Calculated properties

Al₃Cu₂NiZr₃ in P-62m, #189, (10-10) facet, 5.6 Å thick film; HSE06; work function: 3.2 eV
V₃C in Pnma, #62, (010) facet, 13.1 Å thick film; r2SCAN; work function: 4.0 eV
RhIr₂Cr in Ama2, #40, (100) facet, 8.5 Å thick film; LDA (remark: doubtful); work function: 5.6 eV
Hf2ZrC2N in P-3m1, (10-10) surface, 8.4 Å film; PBEsol; work function: 4.4 eV